- CaLaS2 in R-3m, with the lattice vectors of CaYS2: PBEsol resistivity times mean free path, ρλ (in the basal plane) 16.10 10⁻¹⁶ Ω m², resistivity times mean free path, ρλ (along c) 19.23 10⁻¹⁶ Ω m²
- α-NaFeO2-type SrHfN2, (0001)-plane biaxial strain: +2%: SCAN volume 14.6 Å³ per atom
- ZrCoPtZn in F-43m, with the lattice vectors of ZrCoNiZn: PBEsol+SOC density of states within about 0.2 eV of the Fermi level 0.546 states/eV per atom, largest spin moment on one atom 0.731 μB, largest orbital moment on one atom, in size 0.017 μB
- MgAl2Se4 in R-3m, with the lattice vectors of MgAl2S4: PBEsol+D3 calculated band gap 1.23 eV